According to r2SCAN, a two-dimensional crystal of Nb2S4Se2W (Cm, #8) (thickness of 2 layers) has a density of states within about 0.2 eV of the Fermi energy of 0.630 states/eV per atom.